## Ca2TiSiO6 in Fm-3m, +2.4% uniaxial strain along [001]
r2SCAN results
calculated smallest direct gap: 2.710 eV

## GaAlBi2 in P-4m2
SevenNet-0 (machine-learned potential) results
lowest optical phonon at the zone centre (negative if imaginary): 47.90 cm⁻¹